Ba<sub>9</sub>Ge<sub>4</sub>O (I4/m) by r2SCAN meta-GGA (remark: without LO-TO splitting) → top optical phonon 224 cm⁻¹
zavaritskite (BiOF) (P4/nmm) by r2SCAN meta-GGA (remark: has imaginary modes; without LO-TO splitting) → top optical phonon 536 cm⁻¹
YbOBr (P4/nmm) by PBEsol+U (remark: without LO-TO splitting) → top optical phonon 557 cm⁻¹
Nb<sub>2</sub>Ba<sub>4</sub>O<sub>9</sub> (P6<sub>3</sub>/m) by r2SCAN meta-GGA (remark: without LO-TO splitting) → top optical phonon 793 cm⁻¹
FeBiSrO<sub>4</sub> (P2<sub>1</sub>/m) by r2SCAN+U (remark: has imaginary modes; without LO-TO splitting) → top optical phonon 691 cm⁻¹
ZrMnSe<sub>3</sub> (P2<sub>1</sub>/m) by r2SCAN+rVV10 (remark: without LO-TO splitting) → top optical phonon 260 cm⁻¹
SrGa2P2 (R-3m) by r2SCAN meta-GGA (remark: without LO-TO splitting) → top optical phonon 318 cm⁻¹
V<sub>2</sub>O<sub>11</sub>Se<sub>2</sub> (C2/c) by r2SCAN meta-GGA (remark: without LO-TO splitting) → top optical phonon 1096 cm⁻¹
La2NiGeO6 (P21/c) by r2SCAN+U (remark: without LO-TO splitting) → top optical phonon 705 cm⁻¹
Ba3Bi2ZnO9 (P-3m1) by r2SCAN meta-GGA (remark: has imaginary modes; without LO-TO splitting) → top optical phonon 622 cm⁻¹
Fe<sub>4</sub>SrBaO<sub>8</sub> (P-31m) by r2SCAN+U (remark: without LO-TO splitting) → top optical phonon 813 cm⁻¹
ZrCu<sub>2</sub>SeS<sub>2</sub> (C2/m) by r2SCAN meta-GGA (remark: without LO-TO splitting) → top optical phonon 362 cm⁻¹
Ag<sub>3</sub>KS<sub>2</sub> (Fd-3m) by r2SCAN meta-GGA (remark: has imaginary modes; without LO-TO splitting) → top optical phonon 308 cm⁻¹
Zr<sub>6</sub>NiCl<sub>15</sub> (Im-3m) by r2SCAN meta-GGA (remark: without LO-TO splitting) → top optical phonon 314 cm⁻¹
kesterite ZnCu<sub>2</sub>GeS<sub>4</sub> (I-4) by r2SCAN meta-GGA (remark: without LO-TO splitting) → top optical phonon 367 cm⁻¹
Ga<sub>2</sub>Ag<sub>2</sub>Se<sub>3</sub>S (C2) by r2SCAN meta-GGA (remark: without LO-TO splitting) → top optical phonon 338 cm⁻¹
Cr<sub>2</sub>ScRbO<sub>8</sub> (C2/m) by r2SCAN meta-GGA (remark: without LO-TO splitting) → top optical phonon 1036 cm⁻¹
Sr<sub>2</sub>CuH<sub>2</sub>Se<sub>4</sub>O<sub>12</sub> (P-1) by r2SCAN meta-GGA (remark: without LO-TO splitting) → top optical phonon 3390 cm⁻¹
SnFeMnTa (F-43m) by r2SCAN meta-GGA (remark: without LO-TO splitting) → top optical phonon 235 cm⁻¹
C<sub>6</sub>H<sub>8</sub>CdCl<sub>2</sub>N<sub>2</sub> (P2<sub>1</sub>/m) by r2SCAN+rVV10 (remark: without LO-TO splitting) → top optical phonon 3519 cm⁻¹
SnGa<sub>2</sub>GeS<sub>6</sub> (Fdd2) by r2SCAN+rVV10 (remark: without LO-TO splitting) → top optical phonon 422 cm⁻¹
Ru<sub>2</sub>ZnBa<sub>6</sub>O<sub>12</sub> (C2/m) by r2SCAN meta-GGA (remark: without LO-TO splitting) → top optical phonon 694 cm⁻¹
Sr(BrO<sub>3</sub>)<sub>2</sub>·H<sub>2</sub>O (C2/c) by r2SCAN meta-GGA (remark: without LO-TO splitting) → top optical phonon 3641 cm⁻¹
CoGeRuO<sub>6</sub> (P-31c) by r2SCAN+U (remark: without LO-TO splitting) → top optical phonon 667 cm⁻¹